Crystal & Space group & System & Theory & Volume [Å³/atom] \\
\hline
W2Mo3 & C2/m & -1% uniaxial strain along [001] & r2SCAN & 16 \\